First-principles data

[SCAN] Pb₂HgTe₃ (space group Immm): calculated E_gap = 0.00 eV
[DFT-PBEsol] Rh₄Cu₆NiRu (space group P-1): E_form = 0.09 eV/atom
[MACE-MPA-0 (machine-learned potential)] CsYbBr₃ (space group Pm-3m): modulus of rigidity (Hill average) = 13.28 GPa, E_Hill = 33.46 GPa, C11 = 44.44 GPa, C12 = 12.57 GPa, C44 = 11.76 GPa, VRH Poisson's ratio = 0.260
[PET-OMat-S+D3(BJ) (machine-learned potential)] Li₄NCl (space group R-3m), +3% biaxial strain parallel to (10-10), zero out-of-plane strain: total energy per atom referenced to zero strain = 6.848 meV per atom, average in-plane stress (tensile positive) = 2.922 GPa
[PET-OMat-S (machine-learned potential)] CoRu₂Ni₂ (space group I4mm): modulus of rigidity (Hill average) = 110.9 GPa, E_Hill = 282.6 GPa, C11 = 358.7 GPa, C12 = 114.1 GPa, C13 = 165.8 GPa, C33 = 275.8 GPa
[optB86b-vdW] TiIrRhGa (space group I-4m2): N(E) within ~0.2 eV of EF = 0.275 states/eV per atom, mean Fermi velocity ⟨vF⟩ = 6.465 10⁵ m/s
[DFT-HSE06] Li₁₀Zn₄O₉ (space group P4₂/nmc), +1% (001) biaxial strain: lattice strain Δd/d0 of the (001) planes = -0.749 %
[TPSS] Mg2SnSiN4 (space group I-42m): cell volume per atom = 12.3 Å³ per atom
[MACE-MPA-0 (machine-learned potential)] LaAuPb (space group P6₃mc), [1-100], [0001] shear strain component = +2.25%: min. optical phonon freq. at Γ (imag. as negative) = 47.89 cm⁻¹
[MACE-MPA-0 (machine-learned potential)] Ti2Co4ZnAl (space group P4/mmm): C44 = 103.7 GPa, VRH Poisson's ratio = 0.317, polycrystalline longitudinal sound velocity = 6.247 km s⁻¹, aggregate shear-wave velocity VS = 3.234 km s⁻¹, Debye temperature (elastic) = 466.1 K
[PBEsol+SOC] Li5IrO4 (space group C2/m): net magnetic moment μ = 0.08 μ_B/atom
[DFT-PBEsol] Cd3Y4Fe2 (space group P2/m), spins alternating (010) planes: cell volume per atom = 22.0 Å³ per atom